unsupported 2-cation-layer Hf<sub>0.5</sub>Zr<sub>0.5</sub>O<sub>2</sub> (-111) slab cleaved from the monoclinic P21/c phase, Hf/Zr alternating plane by plane, after adsorption of 4 H<sub>2</sub>O per side per 44 Å² cell by r²SCAN+rVV10 (remark: not checked against measurements) -> mean bond distance from surface OH to its 2 neighbouring cations 2.19 angstrom, mean Bader charge of surface μ_2-OH -0.70 e, average net Bader charge of surface H<sub>2</sub>O not coordinated to any cation -0.02 e, mean cation–H<sub>2</sub>O bond distance for 1-fold coordinated H<sub>2</sub>O at the surface 2.35 angstrom, mean Bader charge q<sub>B</sub> of surface H<sub>2</sub>O ligands bound to 1 metal centre 0.00 e
vacuum-separated HfO<sub>2</sub> (001) slab containing 6 cation planes and constructed from the non-centrosymmetric orthorhombic structure (space group Pca2_1), bulk P ∥ c, 1 H<sub>2</sub>O/face taken up in a 26 Å² cell, P+ and P− faces as cut by r²SCAN+rVV10 (remark: not checked against measurements; the film left that phase as it relaxed, and what it became depends on the search) -> mean metal–OH distance for OH bonded to 2 metal atoms at the positive polar face 2.08 angstrom, mean atoms-in-molecules (AIM) charge of OH shared by 2 cations on the positively poled face -0.65 e